r2SCAN gives a configurationally random alloy of Si0.969Ti0.031C (F-43m, cubic) a volume per atom of 10 Å3/atom.